DFT results

amorphous phase of In-Ga-Zn-O with 4:2:3 cation stoichiometry, O atom (bonded to 2 In and 1 Ga at 1.88 to 2.22 Å), defect-free, melt-quenched sample 5; LAK on r²SCAN geometries (remark: such values missed their lab check; a learned potential made the glass); nuclear quadrupole coupling constant C_Q of ¹⁷O: 4.78 MHz
amorphous phase of In-Ga-Zn-O with 1:2:1 cation stoichiometry, Zn atom (bonded to 4 O; 3.99 Å from the defect) at an O vacancy holding one H (charge +1; as H on metal; the missing O was bonded to 3 Ga; nearest metals Ga at 1.7 Å, Ga at 2.7 Å, Zn at 3.2 Å, Ga at 3.3 Å and Zn at 3.5 Å); r²SCAN (remark: not checked against measurements; a learned potential made the glass; without the cell's charged background, about 0.2 eV higher per unit of positive charge; with the core hole its sign may differ); initial-state Zn 1s core-level binding energy shift relative to the Zn average in the defect-free film: -0.32 eV; defect-induced initial-state shift in the Zn 1s binding energy of the same atom: 0.12 eV
Si-C bond breaking by HF in the water-solvated SiF3-CH3 cluster model of a low-permittivity organosilicate, 2 extra explicit H2O, [etchant] = 1 M, associative pathway; ωB97M-V/C-PCM//B3LYP-D4 (remark: this method missed its lab check); effective activation Gibbs energy at 25 °C (maximum rise above the lowest preceding minimum, reactants included): 153.6 kJ/mol; log10 of the Eyring rate constant per bond (s⁻¹) at 25 °C and 1 M etchant: -14.1
HfCl4 adsorbed on Si(111)-(1×1)-F with monolayer F termination of the top Si atoms, coverage 0.87 per nm², reacted: split into HfFCl3 (with F from the surface, on F) and Cl (on Si), 1 Hf-Cl bond opened; RPBE-D3//r²SCAN+rVV10 (remark: not checked against measurements; an idealized termination; other products may be lower); E_ads for reactive adsorption from the gas phase (negative if exothermic): -0.21 eV
near-interfacial V_O in an amorphous Al2O3/InGa3Zn2O8 bilayer, both layers amorphous, distance to interface 2 = 2.8 Å, in a-InGa3Zn2O8, nearest neighbors 3 × Ga, 1 × Zn; HISS (remark: one site in one model; a lower structure may be missing; the same calculation in HSE06 missed its lab check); effective electron correlation energy, U_eff, of the defect in charge state +1: -2.01 eV
gas-phase elimination of atomic hydrogen from IrH2Cl⁺ yielding IrHCl⁺; ωB97M-V//ωB97X-D3(BJ) (remark: not checked against measurements); reaction energy for dissociation at 0 K: 2.99 eV
Al3Sc in Pm-3m, cubic, free-standing (111) nanofilm (thickness 0.71 nm), 3-layer slab; r²SCAN (remark: not checked against measurements); energy per atom relative to the bulk crystal at 0 K: 0.416 eV atom⁻¹; excess energy per unit nominal surface area at 0 K: 1.38 J m⁻²
monoclinic ZrO2(-111) with a bridging hydroxyl coverage of 4.5 OH/nm², reaction O-Zr(NMe2)3* + O3 → O-Zr(NMe2)2(NMeCH2-OOOH)* (oxidant's insertion; following O-H* + Zr(NMe2)4 → O-Zr(NMe2)3* + HNMe2; the grafted Zr is bonded to two O of the surface), A = 1.33 nm² per surface cell; HSE06-D3(BJ)//r²SCAN+rVV10 (remark: not checked against measurements); reaction energy ΔE, separated reactants → product: -2.26 eV; energy change from the separated reactants to the product, at the best site located: -2.56 eV
SiH2F2* → SiH2F* + F* on the Si-terminated NbSi2(10-12) surface; harmonic transition-state theory on rev-vdW-DF2 (remark: this method missed its lab check on barriers); 200 °C forward rate constant, log10(k/s⁻¹): 7.0; 300 °C forward rate constant, log10(k/s⁻¹): 8.0; 400 °C forward rate constant, log10(k/s⁻¹): 8.7; log10 of the backward rate constant in site⁻¹ s⁻¹ at 300 °C and unit coverages: 8.4; log10 of the reactive sticking coefficient at 300 °C: -1.8
amorphous SiO2 with 4.1 OH per nm², reaction OH* + EtSH → SEt* + H2O (EtSH = ethanethiol), 1.45 nm² cell; rev-vdW-DF2//r²SCAN+rVV10 (remark: r2SCAN+rVV10 missed its lab check on barriers; one patch of a glass that a learned potential made; the slab has a lower form); activation energy Ea referenced to the adsorbed state: 1.71 eV; transition-state energy relative to the separated reactants: 0.91 eV
perovskite SrHfO3 with 1 Ga and 1 Nb both substituting for Hf per 8 formula units, lowest arrangement found, stress-free, space group P-1, pseudocubic axes a ≤ b ≤ c, single domain at 0 K and fixed strain; GGA-PBEsol (remark: the same calculation in r2SCAN+rVV10 missed its lab check); min. principal dielectric constant (static): 30.6; second-largest principal static dielectric constant: 33.3; highest principal value of the static permittivity tensor: 43.4
gas-phase dissociative electron attachment e⁻ + GeH3(iBu) → GeH3 + iBu⁻; CCSD(T)//ωB97X-D3(BJ) (remark: not checked against measurements); thermodynamic energy threshold E_thr at 0 K: 3.14 eV